{"compound": "Ga5PAs2Sb2", "space_group": "Imm2", "method": "PBE", "lattice constant a [Å]": 4.168, "lattice constant b [Å]": 20.88, "lattice constant c [Å]": 5.854, "density [g/cm³]": 5.039, "mean distance to the nearest neighbour [Å]": 2.487}
{"compound": "PbGaTa₆", "space_group": "Pm3̄, no. 200", "method": "PBE", "lattice constant a [Å]": 5.291, "density [g/cm³]": 15.28, "mean distance to the nearest neighbour [Å]": 2.695}
{"compound": "Co₃Ge₂", "space_group": "P6̄m2, no. 187", "method": "PBEsol", "lattice constant a [Å]": 3.883, "lattice constant c [Å]": 4.803, "density [g/cm³]": 8.527, "mean distance to the nearest neighbour [Å]": 2.308, "shortest distance from Co to its first shell of neighbours [Å]": 2.242, "longest distance from Co to its first shell of neighbours [Å]": 2.561}
{"compound": "ordered Sn₀.₁₂₅Si₀.₈₇₅C", "space_group": "R3m, no. 160", "system": "-0.5% equibiaxial strain in (0001)", "method": "PBE", "lattice constant a [Å]": 3.140, "lattice constant c [Å]": 62.29, "density [g/cm³]": 3.853, "mean distance to the nearest neighbour [Å]": 1.902, "shortest distance from Si to its first shell of neighbours [Å]": 1.852, "longest distance from Si to its first shell of neighbours [Å]": 1.920}
{"compound": "V₂Rb₂O₅F₂", "space_group": "C2/c, no. 15", "method": "PBE+U", "lattice constant a [Å]": 14.03, "lattice constant b [Å]": 8.051, "lattice constant c [Å]": 7.836, "β of the conventional cell [°]": 90.20}
{"compound": "Hg2AsBr", "space_group": "R3m", "method": "LDA", "lattice constant a [Å]": 4.416, "lattice constant c [Å]": 21.31, "density [g/cm³]": 7.694, "mean distance to the nearest neighbour [Å]": 2.616}
{"compound": "Pt₂Co₉La", "space_group": "P4/mbm, no. 127", "method": "PBE", "lattice constant a [Å]": 8.212, "lattice constant c [Å]": 4.791}
{"compound": "γ-Nb₄N₃", "system": "-1.6% equibiaxial strain in (001)", "method": "LDA", "lattice constant a [Å]": 4.252, "lattice constant c [Å]": 8.570, "density [g/cm³]": 8.868, "mean distance to the nearest neighbour [Å]": 2.126, "shortest distance from N to its first shell of neighbours [Å]": 2.126, "longest distance from N to its first shell of neighbours [Å]": 2.152, "measured": "unstrained Nb4N3 (tetragonal ordered, I4/mmm): a = 4.382, c = 8.632 Å; unstrained NbN0.75 (alloy, γ, I4/mmm): density 8.32 g/cm³ (pycnometric)"}
{"compound": "AlTaTiC", "space_group": "P3̄m1, no. 164", "method": "PBEsol", "lattice constant a [Å]": 3.054, "lattice constant c [Å]": 13.76, "density [g/cm³]": 8.001, "mean distance to the nearest neighbour [Å]": 2.311}
{"compound": "ordered Mg₀.₅Zn₀.₅", "space_group": "P6̄m2, no. 187", "method": "LDA", "lattice constant a [Å]": 2.998, "lattice constant c [Å]": 4.371, "density [g/cm³]": 4.378, "mean distance to the nearest neighbour [Å]": 2.788, "shortest distance from Zn to its first shell of neighbours [Å]": 2.788, "longest distance from Zn to its first shell of neighbours [Å]": 2.998}
{"compound": "TiSiC₂", "space_group": "P3m1, no. 156", "method": "PBE", "lattice constant a [Å]": 3.216, "lattice constant c [Å]": 10.60, "density [g/cm³]": 3.495, "mean distance to the nearest neighbour [Å]": 1.944}
{"compound": "MgZn3O4", "space_group": "Pmm2", "system": "+0.75% biaxial strain in the (001) plane", "method": "PBE", "lattice constant a [Å]": 3.302, "lattice constant b [Å]": 6.586, "lattice constant c [Å]": 4.553, "density [g/cm³]": 4.770, "mean distance to the nearest neighbour [Å]": 1.997, "shortest distance from O to its first shell of neighbours [Å]": 1.983}